First-principles data

Q: What does DFT (r2SCAN) give for CaPt₄Ge₂ (P4₂/mnm)?
A: The σ_abs/V for a small spherical nanoparticle in water at λ = 400–700 nm is 17 μm²/μm³ and the σ_abs/V for a small spherical nanoparticle in water at λ = 700–1350 nm is 5.2 μm²/μm³.

Task: estimate the DFT (r2SCAN) result for Ag₂CuGeS₄ (I4̄).
Answer: reflectance at 450 nm 20 %, reflectance at 550 nm 18 %, reflectance at 633 nm 12 % and reflectance at 650 nm 11 %

Task: estimate the r2SCAN+rVV10 result for CsKPb₂Cl₆ (R3).
Answer: avg. Bader vol. (Cs) 40.8 Å³, avg. Bader vol. (K) 22.3 Å³, avg. Bader vol. (Pb) 24.0 Å³ and avg. Bader vol. (Cl) 36.2 Å³

Q: What does DFT (r2SCAN) give for Sc₃NiPt₂Sn₃ (P6̄2m)?
A: The mean atoms-in-molecules (AIM) charge on Sc is 1.62 e, the mean atoms-in-molecules (AIM) charge on Ni is -0.87 e, the mean atoms-in-molecules (AIM) charge on Pt is -1.85 e and the mean atoms-in-molecules (AIM) charge on Sn is -0.10 e.